Within HSE06, hexagonal BeZn₂STe₂ in P6₃mc (+3% biaxial strain in the (11-20) plane, other dimensions held) is found to have a lowest q = 0 optical phonon frequency ν_opt (minus sign if imaginary) of 31.47 1/cm.
Within PBEsol, FeCoNi2 in P4/mmm (+2% biaxial strain in the (001) plane, other dimensions held) is found to have a lowest q = 0 optical phonon frequency ν_opt (minus sign if imaginary) of 189.0 1/cm.